DFT results

RbScO2 (P63/mmc) was studied in HSE06, where its calculated energy gap equals 5.09 eV.
Within HSE06, Ac2ZrS5 (Pbam) is found to have a calculated energy gap of 1.05 eV.
KCoVO4 (I-4) was studied in PBE, where its calculated energy gap equals 0.70 eV.
Mn9Al (P21) was studied in r2SCAN, where its calculated energy gap equals 0.00 eV.
Within GW (G0W0@r²SCAN), HgSc2S4 (Fd-3m) is found to have a calculated energy gap of 1.49 eV.
Sc2O2(SO4) (I222) was studied in PBE0, where its calculated energy gap equals 6.38 eV.
K3As5O9 (P31m) was studied in DD-r²SCANH with spin-orbit coupling, where its calculated energy gap equals 5.94 eV.
Within HSE06, LiMoSe2 (F-43m) is found to have a calculated energy gap of 1.55 eV.
Cs2Cr3Se4 (Fmm2) was studied in PBE, where its calculated energy gap equals 0.51 eV.
Within r2SCAN, La4Pt2CdAs3 (P3m1) is found to have a calculated energy gap of 0.00 eV.
Within r2SCAN, TiTaIr6B (P4/nmm) is found to have a calculated energy gap of 0.00 eV.
Within r2SCAN, Cs2Rh2Sn3O10 (C2/m) is found to have a calculated energy gap of 1.16 eV.